DFT results

Formula & Space group & System & Method & Remark & Highest zone-center phonon [cm⁻¹] \\
\hline
palladium(IV) oxide (PdO$_2$) & R$\bar{3}$m, rhombohedral & using the NiO$_2$ cell parameters & r2SCAN+D3(BJ) & without LO-TO splitting & 659 \\
Sc$_4$IrZn$_3$ & P4/mmm, tetragonal & - & PET-OMat-S (machine-learned potential) & without LO-TO splitting & 250 \\
BaMgAsBr & P4/nmm, tetragonal & (110) in-plane biaxial strain of +1% & DFT (r2SCAN) & without LO-TO splitting & 267 \\
Cd$_2$GaPN$_4$ & Pmn2$_1$, orthorhombic & using the Cd$_2$InPN$_4$ cell parameters & PET-OMat-S (machine-learned potential) & without LO-TO splitting & 804 \\